At the r2SCAN + spin-orbit coupling level, Na₂Rh₂SnO₆ in No. 12 shows a valence-band spin splitting of 0.00 meV, a linear spin-splitting coefficient for holes of 0.00 eV Å, a conduction-band spin splitting of 0.00 meV and a linear spin-splitting coefficient of the conduction band of 0.00 eV Å.

According to r2SCAN, LaCuAl11 in C2/m has a number of 5d electrons per lanthanum atom in filled states of 2.4, a La 5d-band center vs. EF (occupied states) of -2.74 eV, a number of 4f electrons per lanthanum atom in filled states of 0.2, a La 4f-band center vs. EF (occupied states) of -1.11 eV, a number of 3d electrons per copper atom in filled states of 9.7 and a Cu 3d-band center vs. EF (occupied states) of -4.08 eV.

At the r2SCAN level, ZrFeRhAl in No. 216 shows a net magnetic moment μ of 0.00 Bohr magnetons per atom.

According to r2SCAN+rVV10, GaIrS3 in P21/m has a second-order elastic constant C44 of 9.6 GPa, a second-order elastic constant C55 of 16.8 GPa, a second-order elastic constant C66 of 43.3 GPa, a second-order elastic constant C15 of -2.0 GPa, a second-order elastic constant C25 of -1.8 GPa and a second-order elastic constant C35 of 7.3 GPa.

According to r2SCAN, Nb₂CrRu in No. 225 has an optical dielectric constant (real part, 633 nm) of -9.8 and an Im(ε) at 633 nm of 46.

At the r2SCAN level, K₂PbZrS₄ in No. 10 shows a r2SCAN band gap without spin-orbit coupling of 0.71 eV.

According to r2SCAN, MgAu₂Al₃ in No. 26 has a reflectance at a wavelength of 450 nm of 65 %, a reflectance at a wavelength of 550 nm of 63 %, a reflectance at a wavelength of 633 nm of 64 % and a reflectance at a wavelength of 650 nm of 63 %.

At the r2SCAN+U+rVV10 shifted to the HSE06 gap level, (VO)₂F₄·3H₂O in No. 15 shows a refractive index at 33° from [001] at a wavelength of 589 nm of 1.55, a refractive index along the b axis at 589 nm of 1.64 and a refractive index at 589 nm for light polarized at 20° to a of 1.79.

According to r2SCAN+rVV10, Rh₃Bi₁₄ in No. 70 has a minimum Rh–Bi interatomic distance of 2.83 Å and a Bi–Bi nearest-neighbor distance of 3.15 Å.

According to r2SCAN, MgRuIrSb in No. 216 has a mean Bader effective charge QB of Mg of 1.63 e, a mean Bader effective charge QB of Ru of -0.72 e, a mean Bader effective charge QB of Ir of -1.43 e and a mean Bader effective charge QB of Sb of 0.53 e.

At the r2SCAN level, Mg4PdAg2In in R-3m shows a formation enthalpy of -0.31 eV atom⁻¹.

At the r2SCAN level, PdZn₂Al₆ in No. 71 shows a minimum Pd–Al interatomic distance of 2.53 Å and a minimum Zn–Al interatomic distance of 2.56 Å.

At the r2SCAN level, Ca₂Rh₂Zn₃Ga in No. 8 shows a Ga-site Vzz of -2.63 ×10²¹ V/m², a gallium electric field gradient (EFG) asymmetry parameter of 0.65, a magnitude of e²qQ/h at the Ga site of 10.9 MHz and a highest zero-field quadrupole resonance frequency of the Ga nuclei of 5.82 MHz.

According to r2SCAN+rVV10 shifted to the HSE06 gap, GeSiF₆ in No. 69 has an optical absorption edge at 1 μm⁻¹ (direct transitions only) of 6.37 eV, a computed energy difference ΔE (absorption onset minus band gap) of 0.45 eV, an optical absorption edge at 10 μm⁻¹ (direct transitions only) of 6.37 eV, a direct absorption coefficient at 589 nm of 0.00 per μm and a limiting efficiency of a 0.5-micrometre-thick solar cell based on the direct absorption spectrum of 0.0 %.

At the HSE06 level, BiOsSe in P21/c shows a computed bandgap energy of 1.20 eV.

At the r2SCAN level, PbBi₂TeO₈ in No. 65 shows a Pb-site Vzz of -57.1 ×10²¹ V/m², a lead electric field gradient (EFG) asymmetry parameter of 0.82, a Bi-site Vzz of -7.54 ×10²¹ V/m², a bismuth electric field gradient (EFG) asymmetry parameter of 0.94, a magnitude of e²qQ/h at the Bi site of 77.0 MHz and a highest zero-field quadrupole resonance frequency of the Bi nuclei of 11.9 MHz.